{"formula": "In3GaTeSe3", "sg": "Pm", "xc": "r²SCAN+D3(BJ)", "hole mass (harmonic mean over directions) [m_e]": 0.228, "energy of mixing from In3GaSe4 and In3GaTe4 in the R3m structure [meV/atom]": 20.03}
{"formula": "Ti-Mn-Pt-Al compound TiMnPtAl", "sg": "F-43m", "xc": "r2SCAN", "hole mass (harmonic mean over directions) [m_e]": 0.469}
{"formula": "double half-Heusler Ti2Ni2InSb", "xc": "PBEsol", "remark": "doubtful", "hole mass (harmonic mean over directions) [m_e]": 0.949}
{"formula": "YTaO4", "sg": "Pmn21", "xc": "PBEsol", "hole mass (harmonic mean over directions) [m_e]": 3.340}
{"formula": "HfTeSe4", "sg": "P2/m", "case": "free-standing 2D crystal, 4 layers", "xc": "rVV10", "remark": "doubtful", "hole mass (harmonic mean over directions) [m_e]": 0.340}
{"formula": "Hf2Sn3S9Se", "sg": "Cm", "xc": "r²SCAN+D3(BJ)", "remark": "doubtful", "hole mass (harmonic mean over directions) [m_e]": 0.909}
{"formula": "lead zirconium tin oxide (Pb2ZrSnO6)", "sg": "R3", "xc": "BEEF-vdW", "hole mass (harmonic mean over directions) [m_e]": 1.346, "energy of mixing from PbSnO3 and PbZrO3 in the R3c structure [meV/atom]": -15.75}
{"formula": "TaVP2O10", "sg": "P4mm", "xc": "mBJ", "remark": "doubtful", "hole mass (harmonic mean over directions) [m_e]": 2.026}
{"formula": "Bi3SbGa2Te9", "sg": "Cm", "xc": "optB88-vdW", "remark": "doubtful: the gap is so narrow that the bands may be inverted", "hole mass (harmonic mean over directions) [m_e]": 0.398}
{"formula": "Sr2PbF6", "sg": "Immm", "xc": "r2SCAN", "hole mass (harmonic mean over directions) [m_e]": 3.166, "shear modulus (Hill average) [GPa]": 31.43, "Young's modulus (Hill average) [GPa]": 82.88, "Poisson's ratio (Hill average)": 0.319, "longitudinal speed of sound in a polycrystal [km/s]": 4.623, "transverse speed of sound in a polycrystal [km/s]": 2.385}
{"formula": "PbCd2SeTe2", "sg": "Cm", "xc": "LDA", "hole mass (harmonic mean over directions) [m_e]": 0.612}
{"formula": "Ba8CaSe3Te6", "sg": "P31m", "xc": "HSE06", "hole mass (harmonic mean over directions) [m_e]": 0.446, "energy of mixing from Ca3SeTe2 and Ba3SeTe2 in the P-3m1 structure [meV/atom]": 17.91}
{"formula": "calcium lutetium oxide (CaLu2O4)", "sg": "Cmcm", "xc": "PBEsol", "remark": "doubtful", "hole mass (harmonic mean over directions) [m_e]": 1.306}
{"formula": "MnPt2O6", "sg": "P-31m", "xc": "r²SCAN+rVV10", "hole mass (harmonic mean over directions) [m_e]": 2.460, "shear modulus (Hill average) [GPa]": 55.95, "Young's modulus (Hill average) [GPa]": 138.4, "elastic constant C11 [GPa]": 375.4, "elastic constant C12 [GPa]": 95.52, "elastic constant C13 [GPa]": 32.88}
{"formula": "Zr-Pd-In-Bi compound Zr2Pd2InBi", "sg": "I-42d", "xc": "r2SCAN", "hole mass (harmonic mean over directions) [m_e]": 0.565}
{"formula": "La2SeS3", "sg": "Pc", "xc": "r2SCAN", "remark": "doubtful", "hole mass (harmonic mean over directions) [m_e]": 0.332}
{"formula": "MgGe2O5", "sg": "C2/c", "xc": "r2SCAN", "remark": "doubtful", "hole mass (harmonic mean over directions) [m_e]": 2.984}
{"formula": "thortveitite-type Mg2P2O7", "xc": "HLE16", "remark": "doubtful", "hole mass (harmonic mean over directions) [m_e]": 3.026}
{"formula": "Cs2GeSeTe", "sg": "P21/m", "xc": "PBEsol", "hole mass (harmonic mean over directions) [m_e]": 0.501}
{"formula": "barium calcium arsenide (BaCaAs2)", "sg": "P-6m2", "xc": "TASK", "hole mass (harmonic mean over directions) [m_e]": 0.788}
{"formula": "IrSF", "sg": "P3m1", "xc": "rVV10", "hole mass (harmonic mean over directions) [m_e]": 0.949, "shear modulus (Hill average) [GPa]": 35.00, "Young's modulus (Hill average) [GPa]": 88.43, "elastic constant C11 [GPa]": 198.1, "elastic constant C12 [GPa]": 59.98}
{"formula": "anti-Ruddlesden-Popper Sr4Sb2O", "sg": "I4/mmm", "xc": "PBEsol+D3(BJ)", "hole mass (harmonic mean over directions) [m_e]": 0.253}
{"formula": "NaHCl2", "sg": "Pnnm", "xc": "r2SCAN", "hole mass (harmonic mean over directions) [m_e]": 1.407}
{"formula": "BaCa3La2Nb2O12", "sg": "Pm", "xc": "SCAN+rVV10", "hole mass (harmonic mean over directions) [m_e]": 5.031}